Simulation summary

* tetragonal Pt$_2$In (space group I4$_1$/amd): r²SCAN, with independent particles film's extinction coefficient k at 365 nm 2.45, film's refractive index n at 365 nm 2.09
* Sc2Hf3N4 (space group P-3m1): r²SCAN, with independent particles film's extinction coefficient k at 365 nm 1.03, film's refractive index n at 365 nm 2.29
* orthorhombic Ho$_3$PS$_2$ (space group Immm): r²SCAN, with independent particles film's extinction coefficient k at 365 nm 0.75, film's refractive index n at 365 nm 2.40
* hexagonal SrPd$_6$Sn$_4$ (space group P-6m2): r²SCAN+rVV10, with independent particles film's extinction coefficient k at 365 nm 2.25, film's refractive index n at 365 nm 1.78
* rhombohedral Y$_3$VO$_6$ (space group R-3): r²SCAN+U with the gap of HSE06, with independent particles film's extinction coefficient k at 365 nm 0.03, film's refractive index n at 365 nm 2.01
* triclinic ZnGa$_3$ON$_3$ (space group P1): r²SCAN with the gap of HSE06, with independent particles film's extinction coefficient k at 365 nm 0.21, film's refractive index n at 365 nm 2.36
* alpha-Sr2VO4 (space group I4/mmm): r²SCAN+U with the gap of HSE06, with independent particles film's extinction coefficient k at 365 nm 0.00, film's refractive index n at 365 nm 2.28
* orthorhombic HfTe$_5$ (space group Cmcm): r²SCAN, with independent particles film's extinction coefficient k at 365 nm 1.76, film's refractive index n at 365 nm 2.58
* tetragonal La$_4$Fe$_3$IrSi$_4$ (space group P-4m2): r²SCAN, with independent particles film's extinction coefficient k at 365 nm 2.31, film's refractive index n at 365 nm 2.64
* Mn3Zn11 (space group Immm): r²SCAN, with independent particles film's extinction coefficient k at 365 nm 3.45, film's refractive index n at 365 nm 1.80
* CsCl-type TiCo: r²SCAN, with independent particles film's extinction coefficient k at 365 nm 3.61, film's refractive index n at 365 nm 3.34
* orthorhombic TiCrAs$_2$ (space group Pmma): r²SCAN, with independent particles film's extinction coefficient k at 365 nm 2.19, film's refractive index n at 365 nm 2.81
* pyrochlore iridate Y$_2$Ir$_2$O$_7$: r²SCAN, with independent particles film's extinction coefficient k at 365 nm 0.37, film's refractive index n at 365 nm 2.98
* rhombohedral Sc$_3$Mo$_4$ (space group R-3m): r²SCAN, with independent particles film's extinction coefficient k at 365 nm 3.26, film's refractive index n at 365 nm 2.94
* hexagonal GdZnAl (space group P6$_3$/mmc): r²SCAN, with independent particles film's extinction coefficient k at 365 nm 2.27, film's refractive index n at 365 nm 2.59
* monoclinic V$_5$S$_8$ (space group C2/m): r²SCAN+rVV10 with the gap of HSE06, with independent particles film's extinction coefficient k at 365 nm 1.41, film's refractive index n at 365 nm 3.15